Simulation summary

## LiAg$_{5}$In$_{2}$Al$_{4}$Se$_{12}$ (I$\bar{4}$)
MACE-MPA-0 (machine-learned potential) results
formation energy from the elements: -0.65 eV atom⁻¹

## AlGeS$_{2}$ (R$\bar{3}$m)
PET-OMAD-S (machine-learned potential) results
formation energy from the elements: -0.61 eV atom⁻¹

## LaNiSn (P63/mmc)
HSE06 results
min. optical phonon freq. at Γ (imag. as negative): 44.48 cm⁻¹

## 2H-Au
r2SCAN+SOC results
mean density of states in a window of roughly ±0.4 eV centred on E$_{F}$: 0.322 states/eV per atom